Si$_{3}$Ge$_{2}$Sn (Pm), neutral Sn on the Si site (site 3 of 6), relative to the pure elements, supercell of 24 atoms
functional: HSE
remark: doubtful: it includes the strain energy of another functional's geometry
formation energy: 0.2 eV

GaAl3P4 (Amm2), neutral P vacancy (next to 4 Al), 32-atom cell, from the pure elements
functional: LDA
remark: doubtful: it includes the strain energy of another functional's geometry
formation energy: 4.3 eV

ZnBe₂BaB₂O₆F₂ (P-3), neutral fluorine vacancy, 42-atom cell, chemical potentials of the pure elements
functional: optPBE-vdW
remark: doubtful: it includes the strain energy of another functional's geometry
formation energy: 6.7 eV

Y$_{3}$Sc$_{3}$IrTe$_{2}$ (P31m), neutral interstitial N, relative to the pure elements, supercell of 27 atoms
functional: GGA-PBEsol
formation energy: -2.6 eV

YScSe$_{2}$ (P4/mmm), neutral Se on the Sc site, relative to the pure elements, supercell of 32 atoms
functional: r2SCAN+D3(BJ)-ATM+SOC
remark: doubtful: it includes the strain energy of another functional's geometry
formation energy: 0.6 eV

Mg$_{3}$WRh$_{4}$ (I4/mmm), neutral W on the Rh site, relative to the pure elements, supercell of 32 atoms
functional: r²SCAN
formation energy: 3.0 eV

ZrV$_{4}$Ru$_{5}$ (P4/mmm), neutral interstitial H, relative to the pure elements, supercell of 40 atoms
functional: HSE
remark: doubtful: it includes the strain energy of another functional's geometry
formation energy: -0.4 eV

AmCl3 (P63/m), neutral Li interstitial, 24-atom cell, from the pure elements
functional: HSE
remark: doubtful: it includes the strain energy of another functional's geometry
formation energy: -2.6 eV

MgYScAl (F$\bar{4}$3m), neutral Y on the Al site, relative to the pure elements, supercell of 32 atoms
functional: r²SCAN
formation energy: 2.6 eV

AgTlI2 (I4/mcm), neutral Tl vacancy, 32-atom cell, from the pure elements
functional: r²SCAN
formation energy: 1.9 eV

Li10N3Br (P-6m2), neutral Li vacancy (12-fold site), 28-atom cell, from the pure elements
functional: SevenNet-l3i5 (machine-learned potential)
formation energy: 2.1 eV

CaScCuS$_{2}$Te (Cmcm), neutral Ca vacancy, relative to the pure elements, supercell of 36 atoms
functional: SevenNet-0 (machine-learned potential)
formation energy: 3.4 eV

HCrO2 (Cc), neutral H vacancy, 32-atom cell, from the pure elements
functional: HSE
remark: doubtful: it includes the strain energy of another functional's geometry
formation energy: 2.5 eV

ZrTeSe4 (C2/m), neutral Zr vacancy, 36-atom cell, from the pure elements
functional: r2SCAN+D3(BJ)
remark: doubtful: the cell, or its vacuum, may be too small for this result
formation energy: 6.8 eV

Ta$_{2}$CrPd$_{9}$ (P4/mmm), neutral Pd vacancy (site 1 of 4), relative to the pure elements, supercell of 24 atoms
functional: GGA-PBEsol
formation energy: 2.3 eV

MgPt$_{6}$Sn (P4/mmm), neutral Sn vacancy, relative to the pure elements, supercell of 32 atoms
functional: PET-OMAD-S (machine-learned potential)
formation energy: 2.7 eV

Cd8SeTe7 (R3m), neutral Te vacancy (site 7 of 7), 48-atom cell, from the pure elements
functional: HSE
formation energy: 3.0 eV

RuCoAl (F$\bar{4}$3m), neutral Al on the Co site, relative to the pure elements, supercell of 24 atoms
functional: r²SCAN
formation energy: -1.4 eV

Ba$_{2}$GeTe$_{5}$ (Cm), neutral Te vacancy (site 2 of 4), relative to the pure elements, supercell of 32 atoms
functional: HSE
remark: doubtful: it includes the strain energy of another functional's geometry
formation energy: 0.1 eV

Pd5Au2Cu (Pbam), neutral Au-on-Cu antisite, 32-atom cell, from the pure elements
functional: GGA-PBEsol
formation energy: 0.1 eV

ordered Mg$_{0.75}$Zn$_{0.25}$O (P$\bar{4}$3m), neutral O vacancy, relative to the pure elements, supercell of 32 atoms
functional: MACE-MPA-0+D3(BJ) (machine-learned potential)
formation energy: 6.1 eV

VNbCSn (P$\bar{3}$m1), neutral interstitial H, relative to the pure elements, supercell of 32 atoms
functional: mBEEF
remark: doubtful: it includes the strain energy of another functional's geometry
formation energy: 0.9 eV

Y$_{6}$Sb$_{5}$Se (C2/m), neutral interstitial N, relative to the pure elements, supercell of 36 atoms
functional: GGA-PBEsol
formation energy: 0.3 eV

V$_{6}$MoAl (Pm$\bar{3}$), neutral Mo vacancy, relative to the pure elements, supercell of 32 atoms
functional: HSE
remark: doubtful: it includes the strain energy of another functional's geometry
formation energy: 3.1 eV